- Zn4AsS2Br (I-4, #82): r2SCAN meta-GGA formation energy -0.7 eV/atom
- orthorhombic CeBaO3 (Pnma, #62): r2SCAN meta-GGA formation energy -3.4 eV/atom; vs experimental value: formation enthalpy = -1688.6 kJ/mol (perovskite, powder, 298 K, solution calorimetry)
- Sr5PtSe4 (R-3m): r²SCAN+rVV10 formation energy -2.0 eV/atom
- Y3OsO7 (Cmcm): r2SCAN meta-GGA formation energy -3.1 eV/atom
- Ta4In11Sc12CsSe36 (P-1, #2): r²SCAN+rVV10 formation energy -1.2 eV/atom
- Mg2CaLi4Si2N6 (P-1, #2): HSEsol formation energy -1.0 eV/atom
- ordered Mg0.125Zn0.875O (P3m1, #156): r2SCAN meta-GGA formation energy -1.8 eV/atom
- GeRuO4 (Cmmm, #65): r2SCAN meta-GGA formation energy -1.4 eV/atom
- Ga6CdCu2Ti3 (P4/mmm, #123): vdW-DF-cx formation energy -0.4 eV/atom
- BeZn3Te4 (R3m, #160): r²SCAN+rVV10 formation energy -0.5 eV/atom
- Cu3La4Ge2O6 (C2/m, #12): r2SCAN meta-GGA formation energy -2.3 eV/atom
- Pd2Rh3Nb (P-3m1, #164): r2SCAN meta-GGA formation energy -0.4 eV/atom